When the (01$\bar{1}$8) facet of TaTi$_{3}$C$_{4}$ in R$\bar{3}$m (slab: large) is calculated with the study of adsorption in BEEF-vdW (on RPBE's structures), the BEEF-vdW error estimate for E$_{ads}$(H) is 0.11 eV.
We ran the study of adsorption in BEEF-vdW (on RPBE's structures) on the (100) surface of Ir2Ge5 in C2/c and found that its BEEF-vdW error estimate for E$_{ads}$(H) is 0.09 eV, its Bayesian error estimate for the CO adsorption energy (BEEF-vdW) is 0.17 eV and its BEEF-vdW ensemble uncertainty in the adsorption energy difference between H and CO is 0.11 eV.